Calculated properties

DFT-PBEsol gives Pd₅Al₃ in Pbam an average DOS within approximately ±0.4 eV of the Fermi level of 0.310 states/eV per atom.
DFT-PBEsol gives Fe2CoNi in P4mm (+0.75% uniaxial strain along [100]) an average DOS within approximately ±0.4 eV of the Fermi level of 1.080 states/eV per atom, a near-E_F spin polarization of -30.13 %, a maximum site-projected spin moment of 2.595 Bohr magnetons and a stress along the uniaxial loading direction (positive for tension) of 0.938 GPa.
DFT-PBE predicts that W₃MoSi₈ in C2/m (+1.5% biaxial strain parallel to (010)) has an average DOS within approximately ±0.4 eV of the Fermi level of 0.139 states/eV per atom.
WC predicts that MnCoNi₂ in Pmmm has an average DOS within approximately ±0.4 eV of the Fermi level of 1.282 states/eV per atom and a maximum site-projected spin moment of 2.933 Bohr magnetons.
DFT (LDA) gives MoReS₄ in P-3m1 (under 6 GPa) (remark: doubtful) an average DOS within approximately ±0.4 eV of the Fermi level of 0.419 states/eV per atom.
DFT-r2SCAN predicts that Ta₅Pt₃Si₈ in Pm (+2.25% biaxial strain parallel to (001)) has an average DOS within approximately ±0.4 eV of the Fermi level of 0.403 states/eV per atom, a strain energy E_s of 9.647 meV atom⁻¹ and a ⟨σ_∥⟩ (tension positive) of 3.897 GPa.
DFT-PBE gives Cu₈ZnCdO₁₀ in R-3m an average DOS within approximately ±0.4 eV of the Fermi level of 0.706 states/eV per atom.
r2SCAN+rVV10 gives IrNi₇Ge₂Si₆ in Pm (+3% (001) biaxial strain, out-of-plane dimension fixed) an average DOS within approximately ±0.4 eV of the Fermi level of 0.297 states/eV per atom.